| formula | case | method | remark | result |
|---|---|---|---|---|
| free pair of neutral neon and arsenic atoms | ΔE = E_pair − ΣE_atom, lowest electronic state identified | scalar-relativistic LDA | not checked against measurements | interatomic potential energy U(r) at r = 1.6 Å 4.102 eV; interatomic potential energy U(r) at r = 1.8 Å 2.395 eV; interatomic potential energy U(r) at r = 2 Å 1.402 eV; interatomic potential energy U(r) at r = 2.2 Å 0.673 eV; interatomic potential energy U(r) at r = 2.4 Å 0.297 eV; interatomic potential energy U(r) at r = 2.6 Å 0.111 eV |
| free pair of neutral rubidium and zirconium atoms | ΔE = E_pair − ΣE_atom, lowest electronic state identified | scalar-relativistic r²SCAN | not checked against measurements; r2SCAN's free Zr atom has a configuration that isn't the lowest in CCSD(T) | interatomic potential energy U(r) at r = 1.1 Å 136.6 eV; interatomic potential energy U(r) at r = 1.2 Å 92.89 eV; interatomic potential energy U(r) at r = 1.3 Å 63.48 eV; interatomic potential energy U(r) at r = 1.4 Å 43.67 eV; interatomic potential energy U(r) at r = 1.5 Å 30.28 eV; interatomic potential energy U(r) at r = 1.6 Å 20.84 eV |
| free pair of neutral sulfur and barium atoms | ΔE = E_pair − ΣE_atom, lowest electronic state identified | scalar-relativistic Hartree-Fock | not checked against measurements | interatomic potential energy U(r) at r = 0.6 Å 933.1 eV; interatomic potential energy U(r) at r = 0.7 Å 566.9 eV; interatomic potential energy U(r) at r = 0.8 Å 368.0 eV; interatomic potential energy U(r) at r = 0.9 Å 251.3 eV; interatomic potential energy U(r) at r = 1 Å 174.2 eV; interatomic potential energy U(r) at r = 1.1 Å 121.1 eV |
| free pair of neutral carbon and scandium atoms | ΔE = E_pair − ΣE_atom, lowest electronic state identified | scalar-relativistic LDA | not checked against measurements | interatomic potential energy U(r) at r = 1.4 Å -2.720 eV; interatomic potential energy U(r) at r = 1.5 Å -3.929 eV |
| an isolated pair of neutral Na and Zn atoms | lowest electronic state found, relative to the separate atoms | scalar-relativistic Hartree-Fock | not checked against measurements | interatomic potential energy U(r) at r = 0.45 Å 895.3 eV; interatomic potential energy U(r) at r = 0.5 Å 657.8 eV; interatomic potential energy U(r) at r = 0.6 Å 378.0 eV; interatomic potential energy U(r) at r = 0.7 Å 232.9 eV; interatomic potential energy U(r) at r = 0.8 Å 144.9 eV; interatomic potential energy U(r) at r = 0.9 Å 88.85 eV |
| free pair of neutral neon and bromine atoms | ΔE = E_pair − ΣE_atom, lowest electronic state identified | scalar-relativistic ωB97M-V | not checked against measurements | interatomic potential energy U(r) at r = 0.45 Å 973.1 eV; interatomic potential energy U(r) at r = 0.5 Å 725.0 eV; interatomic potential energy U(r) at r = 0.6 Å 425.8 eV; interatomic potential energy U(r) at r = 0.7 Å 252.9 eV; interatomic potential energy U(r) at r = 0.8 Å 149.8 eV; interatomic potential energy U(r) at r = 0.9 Å 90.50 eV |
| free pair of neutral scandium and lead atoms | ΔE = E_pair − ΣE_atom, lowest electronic state identified | scalar-relativistic ωB97M-V | not checked against measurements | interatomic potential energy U(r) at r = 0.3 Å 9727.4 eV; interatomic potential energy U(r) at r = 0.35 Å 6533.1 eV; interatomic potential energy U(r) at r = 0.4 Å 4494.8 eV; interatomic potential energy U(r) at r = 0.45 Å 3183.2 eV; interatomic potential energy U(r) at r = 0.5 Å 2323.4 eV; interatomic potential energy U(r) at r = 0.6 Å 1312.6 eV |
| free pair of neutral strontium and iodine atoms | ΔE = E_pair − ΣE_atom, lowest electronic state identified | scalar-relativistic MP2 | not checked against measurements | interatomic potential energy U(r) at r = 2.6 Å -2.595 eV |
| an isolated pair of neutral Ru and Ir atoms | lowest electronic state found, relative to the separate atoms | scalar-relativistic MP2 | not checked against measurements; lacks spin-orbit coupling, which matters here; less sure, as one determinant describes the pair poorly; far from CCSD(T), as second order isn't enough | interatomic potential energy U(r) at r = 2 Å -4.164 eV |
| free pair of neutral phosphorus and yttrium atoms | ΔE = E_pair − ΣE_atom, lowest electronic state identified | scalar-relativistic CCSD(T) | not checked against measurements | interatomic potential energy U(r) at r = 1.2 Å 50.33 eV; interatomic potential energy U(r) at r = 1.3 Å 32.49 eV; interatomic potential energy U(r) at r = 1.5 Å 13.59 eV; interatomic potential energy U(r) at r = 1.6 Å 8.262 eV; interatomic potential energy U(r) at r = 2 Å -1.402 eV; interatomic potential energy U(r) at r = 2.2 Å -2.656 eV |
| free pair of neutral chromium and yttrium atoms | ΔE = E_pair − ΣE_atom, lowest electronic state identified | scalar-relativistic MP2 | not checked against measurements | interatomic potential energy U(r) at r = 0.35 Å 4320.7 eV; interatomic potential energy U(r) at r = 0.4 Å 2973.7 eV; interatomic potential energy U(r) at r = 0.45 Å 2129.7 eV; interatomic potential energy U(r) at r = 0.5 Å 1564.1 eV; interatomic potential energy U(r) at r = 0.6 Å 885.8 eV; interatomic potential energy U(r) at r = 0.7 Å 522.2 eV |
| an isolated pair of neutral Mg and Sc atoms | lowest electronic state found, relative to the separate atoms | scalar-relativistic ωB97M-V | not checked against measurements | interatomic potential energy U(r) at r = 1 Å 72.07 eV; interatomic potential energy U(r) at r = 1.1 Å 49.20 eV; interatomic potential energy U(r) at r = 1.2 Å 33.35 eV; interatomic potential energy U(r) at r = 1.3 Å 23.03 eV; interatomic potential energy U(r) at r = 1.4 Å 16.35 eV; interatomic potential energy U(r) at r = 1.5 Å 11.84 eV |
| free pair of neutral selenium and palladium atoms | ΔE = E_pair − ΣE_atom, lowest electronic state identified | scalar-relativistic CCSD(T) | not checked against measurements | interatomic potential energy U(r) at r = 1 Å 174.6 eV; interatomic potential energy U(r) at r = 1.1 Å 106.8 eV; interatomic potential energy U(r) at r = 1.2 Å 65.38 eV; interatomic potential energy U(r) at r = 1.3 Å 39.73 eV; interatomic potential energy U(r) at r = 1.4 Å 23.71 eV; interatomic potential energy U(r) at r = 1.5 Å 13.57 eV |
| free pair of neutral cobalt and silver atoms | ΔE = E_pair − ΣE_atom, lowest electronic state identified | scalar-relativistic ωB97M-V | not checked against measurements | interatomic potential energy U(r) at r = 0.7 Å 577.4 eV; interatomic potential energy U(r) at r = 0.8 Å 339.3 eV; interatomic potential energy U(r) at r = 0.9 Å 209.6 eV; interatomic potential energy U(r) at r = 1 Å 133.3 eV; interatomic potential energy U(r) at r = 1.1 Å 85.71 eV; interatomic potential energy U(r) at r = 1.2 Å 55.29 eV |
| free pair of neutral zinc and ruthenium atoms | ΔE = E_pair − ΣE_atom, lowest electronic state identified | scalar-relativistic PBE0 | not checked against measurements | interatomic potential energy U(r) at r = 1.3 Å 34.81 eV; interatomic potential energy U(r) at r = 1.4 Å 22.73 eV; interatomic potential energy U(r) at r = 1.5 Å 14.49 eV; interatomic potential energy U(r) at r = 1.6 Å 8.998 eV; interatomic potential energy U(r) at r = 1.8 Å 3.125 eV; interatomic potential energy U(r) at r = 2 Å 0.757 eV |
| an isolated pair of neutral Sb and Ir atoms | lowest electronic state found, relative to the separate atoms | scalar-relativistic r²SCAN | not checked against measurements; lacks spin-orbit coupling, which matters here | interatomic potential energy U(r) at r = 1.1 Å 199.7 eV; interatomic potential energy U(r) at r = 1.2 Å 128.6 eV; interatomic potential energy U(r) at r = 1.3 Å 83.04 eV; interatomic potential energy U(r) at r = 1.4 Å 52.61 eV; interatomic potential energy U(r) at r = 1.5 Å 32.02 eV; interatomic potential energy U(r) at r = 1.6 Å 18.59 eV |
| free pair of neutral manganese and iodine atoms | ΔE = E_pair − ΣE_atom, lowest electronic state identified | scalar-relativistic PBE0 | not checked against measurements | interatomic potential energy U(r) at r = 0.3 Å 8310.8 eV; interatomic potential energy U(r) at r = 0.35 Å 5620.1 eV; interatomic potential energy U(r) at r = 0.4 Å 3946.8 eV; interatomic potential energy U(r) at r = 0.45 Å 2851.1 eV; interatomic potential energy U(r) at r = 0.5 Å 2062.7 eV; interatomic potential energy U(r) at r = 0.6 Å 1110.6 eV |
| free pair of neutral yttrium and tungsten atoms | ΔE = E_pair − ΣE_atom, lowest electronic state identified | scalar-relativistic LDA | not checked against measurements; lacks spin-orbit coupling, which matters here | interatomic potential energy U(r) at r = 1.8 Å -0.049 eV; interatomic potential energy U(r) at r = 2 Å -2.994 eV; interatomic potential energy U(r) at r = 2.2 Å -3.686 eV |
| free pair of neutral scandium and mercury atoms | ΔE = E_pair − ΣE_atom, lowest electronic state identified | scalar-relativistic Hartree-Fock | not checked against measurements | interatomic potential energy U(r) at r = 0.3 Å 9506.6 eV; interatomic potential energy U(r) at r = 0.35 Å 6385.2 eV; interatomic potential energy U(r) at r = 0.4 Å 4394.1 eV; interatomic potential energy U(r) at r = 0.45 Å 3103.9 eV; interatomic potential energy U(r) at r = 0.5 Å 2256.8 eV; interatomic potential energy U(r) at r = 0.6 Å 1270.9 eV |
| free pair of neutral iron and xenon atoms | ΔE = E_pair − ΣE_atom, lowest electronic state identified | scalar-relativistic MP2 | not checked against measurements; less sure, as one determinant describes the pair poorly | interatomic potential energy U(r) at r = 1.2 Å 71.32 eV; interatomic potential energy U(r) at r = 2.4 Å 1.135 eV |
| free pair of neutral manganese and zirconium atoms | ΔE = E_pair − ΣE_atom, lowest electronic state identified | scalar-relativistic MP2 | not checked against measurements | interatomic potential energy U(r) at r = 0.35 Å 4508.6 eV; interatomic potential energy U(r) at r = 0.4 Å 3125.4 eV; interatomic potential energy U(r) at r = 0.45 Å 2244.1 eV; interatomic potential energy U(r) at r = 0.5 Å 1643.1 eV; interatomic potential energy U(r) at r = 0.6 Å 924.6 eV; interatomic potential energy U(r) at r = 0.7 Å 526.1 eV |
| free pair of neutral scandium and xenon atoms | ΔE = E_pair − ΣE_atom, lowest electronic state identified | scalar-relativistic ωB97M-V | not checked against measurements | interatomic potential energy U(r) at r = 0.25 Å 11463.6 eV; interatomic potential energy U(r) at r = 0.3 Å 7388.6 eV; interatomic potential energy U(r) at r = 0.35 Å 4995.0 eV; interatomic potential energy U(r) at r = 0.4 Å 3519.7 eV; interatomic potential energy U(r) at r = 0.45 Å 2566.6 eV; interatomic potential energy U(r) at r = 0.5 Å 1910.8 eV |
| an isolated pair of neutral Ag and Cd atoms | lowest electronic state found, relative to the separate atoms | scalar-relativistic Hartree-Fock | not checked against measurements | interatomic potential energy U(r) at r = 2.4 Å 0.591 eV; interatomic potential energy U(r) at r = 2.6 Å 0.176 eV |
| an isolated pair of neutral Sr and Ba atoms | lowest electronic state found, relative to the separate atoms | scalar-relativistic r²SCAN | not checked against measurements | interatomic potential energy U(r) at r = 2.4 Å 2.574 eV; interatomic potential energy U(r) at r = 2.6 Å 1.311 eV; interatomic potential energy U(r) at r = 2.8 Å 0.613 eV; interatomic potential energy U(r) at r = 3 Å 0.219 eV; interatomic potential energy U(r) at r = 3.25 Å -0.011 eV; interatomic potential energy U(r) at r = 3.5 Å -0.045 eV |